Computed values

| Compound | Space group | Case | Theory | Remark | Result |
|---|---|---|---|---|---|
| monoclinic HfO2 | P21/c | interstitial W, net spin 0 μB at charge +4 and 1 μB at charge +3 | DD-r2SCAN | the spin is unsure; an unsure charge correction | (4+/3+) defect level above the top of the valence band 2.74 eV; (4+/3+) defect level below the bottom of the conduction band 3.84 eV |
| diamond cubic silicon | - | Pt_Si–Se_Si center, ground-state configuration in each charge state | HSE06 | the spin is unsure | (1+/0) defect level above the top of the valence band 0.71 eV; shift per unit pressure of the (+1/0) defect level measured from the valence band edge, ET − EV -4 meV/GPa; rate of change with pressure of EC − ET for the (+1/0) level -14 meV/GPa |